DFT results

crystal, space group, system, functional, remark, "common logarithm of the equilibrium pair formation constant at 100 °C (pairs over the product of unbound solutes, each normalised per host atom, at infinite dilution)", "common logarithm of the equilibrium pair formation constant at 400 °C (pairs over the product of unbound solutes, each normalised per host atom, at infinite dilution)"
cubic copper (Cu), No. 225, "Ag_Cu-C_i pair, 108-atom host supercell", DFT (r2SCAN), "not checked against measurements; only an order of magnitude, with no vibrational entropy", 2.2, 1.8
cubic aluminum (Al), No. 225, "B-O interstitial pair, 108-atom host supercell", RPBE on rescaled r2SCAN geometries, "not checked against measurements; takes r2SCAN's k-mesh correction, which is too large for this functional; only an order of magnitude, with no vibrational entropy", 3.1, 2.2